Task: estimate the r²SCAN+rVV10 result for CeSI (space group Pbca, orthorhombic) (at 300 K).
Answer: median free path (heat carriers) 8.5 nm, median speed (heat carriers) 1.5 km/s and median lifetime (heat carriers) 7.0 ps

Task: estimate the r2SCAN result for NaScGe2O6 (space group C2/c, monoclinic) (at 600 K).
Answer: median free path (heat carriers) 3.9 nm, median speed (heat carriers) 3.0 km/s and median lifetime (heat carriers) 1.3 ps

Task: estimate the r2SCAN result for Sr2Ca2P2O (space group I4/mmm, tetragonal) (at 600 K).
Answer: median free path (heat carriers) 19 nm, median speed (heat carriers) 3.3 km/s and median lifetime (heat carriers) 5.2 ps

Task: estimate the r²SCAN+rVV10 result for Cr3MoSe8 (space group Pm, monoclinic) (at 600 K).
Answer: median free path (heat carriers) 43 nm, median speed (heat carriers) 2.6 km/s and median lifetime (heat carriers) 13 ps

Task: estimate the r²SCAN+rVV10 result for ordered Cd0.5Zn0.5Se (space group P3m1, trigonal) (at 300 K).
Answer: median free path (heat carriers) 54 nm, median speed (heat carriers) 1.7 km/s and median lifetime (heat carriers) 32 ps

Task: estimate the r2SCAN result for CuCoAlSe4 (space group P4_122, tetragonal) (at 600 K).
Answer: median free path (heat carriers) 39 nm, median speed (heat carriers) 2.3 km/s and median lifetime (heat carriers) 16 ps

Task: estimate the r2SCAN result for AgCrSnS4 (space group Imma, orthorhombic) (at 600 K).
Answer: median free path (heat carriers) 25 nm, median speed (heat carriers) 2.3 km/s and median lifetime (heat carriers) 11 ps

Task: estimate the r2SCAN result for scheelite-type NaIO4 (at 300 K).
Answer: median free path (heat carriers) 5.3 nm, median speed (heat carriers) 1.9 km/s and median lifetime (heat carriers) 2.7 ps